{"compound": "TlTm(SO4)2", "space_group": "#12", "method": "HSE06", "remark": "4f levels left out", "calculated minimum direct band gap [eV]": 6.89}
{"compound": "Na2CrNpSe4", "space_group": "#10", "method": "HSE06", "calculated minimum direct band gap [eV]": 0.63}
{"compound": "C15H18O7", "space_group": "#4", "method": "HSE06", "calculated minimum direct band gap [eV]": 5.05, "calculated band gap including spin-orbit coupling [eV]": 5.03}
{"compound": "C17H16O4S", "space_group": "#9", "method": "r²SCAN+rVV10", "calculated minimum direct band gap [eV]": 3.58}
{"compound": "CsLiTcI6", "space_group": "P312", "method": "HSE06", "calculated minimum direct band gap [eV]": 2.04}
{"compound": "C24H40CoN2Si2", "space_group": "#2", "method": "r²SCAN+rVV10", "calculated minimum direct band gap [eV]": 0.89}
{"compound": "MgSeO3", "space_group": "Pnma", "method": "HSE06", "calculated minimum direct band gap [eV]": 5.93, "calculated band gap including spin-orbit coupling [eV]": 5.60}
{"compound": "C8H14CuN4O8", "space_group": "P21/c", "method": "HSE06", "calculated minimum direct band gap [eV]": 4.33}
{"compound": "Tl3PrNd2Se6", "space_group": "#12", "method": "HSE06", "remark": "4f levels left out", "calculated minimum direct band gap [eV]": 2.41, "calculated band gap including spin-orbit coupling [eV]": 1.62, "calculated minimum direct band gap with spin-orbit coupling [eV]": 2.24}
{"compound": "Li4CrW3O12", "space_group": "#1", "method": "HSE06", "calculated minimum direct band gap [eV]": 1.17}
{"compound": "KCuP3O9", "space_group": "#1", "method": "HSE06", "calculated minimum direct band gap [eV]": 4.35}
{"compound": "Cu2FeTi3(PO4)6", "space_group": "#1", "method": "HSE06", "calculated minimum direct band gap [eV]": 0.11}
{"compound": "MnSeO4", "space_group": "Pnma", "method": "HSE06", "calculated minimum direct band gap [eV]": 3.78}
{"compound": "Na8Sb2S", "space_group": "#12", "method": "HSE06", "calculated minimum direct band gap [eV]": 1.03, "calculated band gap including spin-orbit coupling [eV]": 0.92, "calculated minimum direct band gap with spin-orbit coupling [eV]": 0.95}
{"compound": "K7SrLu2B15O30", "space_group": "#155", "method": "HSE06", "calculated minimum direct band gap [eV]": 6.22, "calculated band gap including spin-orbit coupling [eV]": 6.18, "calculated minimum direct band gap with spin-orbit coupling [eV]": 6.18}
{"compound": "CsRb2BP2", "space_group": "#15", "method": "r²SCAN+rVV10", "calculated minimum direct band gap [eV]": 2.35}
{"compound": "Na4UTe5", "space_group": "#87", "method": "HSE06", "calculated minimum direct band gap [eV]": 0.29}
{"compound": "NaErS2", "space_group": "#166", "method": "HSE06", "remark": "4f levels left out", "calculated minimum direct band gap [eV]": 4.21}
{"compound": "FrRbTe5", "space_group": "#8", "method": "HSE06", "calculated minimum direct band gap [eV]": 1.24, "calculated band gap including spin-orbit coupling [eV]": 0.87, "calculated minimum direct band gap with spin-orbit coupling [eV]": 1.13}
{"compound": "FeZr3F15", "space_group": "#167", "method": "HSE06", "calculated minimum direct band gap [eV]": 5.86}
{"compound": "potassium trifluorostannate(II) (KSnF3)", "space_group": "#2", "method": "HSE06", "calculated minimum direct band gap [eV]": 4.38, "calculated band gap including spin-orbit coupling [eV]": 4.29, "calculated minimum direct band gap with spin-orbit coupling [eV]": 4.37}
{"compound": "NaGaP", "space_group": "C2/m", "method": "HSE06", "calculated minimum direct band gap [eV]": 1.39, "calculated band gap including spin-orbit coupling [eV]": 1.05}
{"compound": "CuAsO3", "space_group": "#148", "method": "HSE06", "calculated minimum direct band gap [eV]": 0.89, "calculated band gap including spin-orbit coupling [eV]": 0.80, "calculated minimum direct band gap with spin-orbit coupling [eV]": 0.83}
{"compound": "magnesium indium selenide (MgIn2Se4)", "space_group": "#2", "method": "HSE06", "calculated minimum direct band gap [eV]": 1.98, "calculated band gap including spin-orbit coupling [eV]": 1.80}
{"compound": "chromium arsenate (CrAsO4)", "space_group": "#65", "method": "HSE06", "calculated minimum direct band gap [eV]": 3.30}
{"compound": "CsNiSbCl6", "space_group": "P312", "method": "r²SCAN+U+rVV10", "calculated minimum direct band gap [eV]": 2.59, "calculated band gap including spin-orbit coupling [eV]": 2.56}
{"compound": "Cs6CaS4", "space_group": "#186", "method": "HSE06", "calculated minimum direct band gap [eV]": 2.95, "calculated band gap including spin-orbit coupling [eV]": 2.95}
{"compound": "Re2O4Cl5", "space_group": "#2", "method": "HSE06", "calculated minimum direct band gap [eV]": 2.29}
{"compound": "K2NiF4-type Ca2GeO4", "space_group": "I4/mmm", "method": "HSE06", "calculated minimum direct band gap [eV]": 5.61, "calculated band gap including spin-orbit coupling [eV]": 5.09}
{"compound": "zinc sulfide (ZnS)", "space_group": "#156", "method": "GW (G0W0@r²SCAN)", "calculated minimum direct band gap [eV]": 3.70, "QP weight at the VBM": 0.78, "Z_CBM": 0.82, "calculated band gap including spin-orbit coupling [eV]": 3.68, "calculated minimum direct band gap with spin-orbit coupling [eV]": 3.68, "experiment": "ZnS (phase not stated): band gap = 3.67 eV (bulk); ZnS (sphalerite, F-43m): band gap = 3.6 eV"}
{"compound": "Cs4PoSe", "space_group": "#123", "method": "HSE06", "calculated minimum direct band gap [eV]": 2.32, "calculated band gap including spin-orbit coupling [eV]": 1.84, "calculated minimum direct band gap with spin-orbit coupling [eV]": 1.84}
{"compound": "BaYbAsCl", "space_group": "#160", "method": "HSE06", "calculated minimum direct band gap [eV]": 1.14}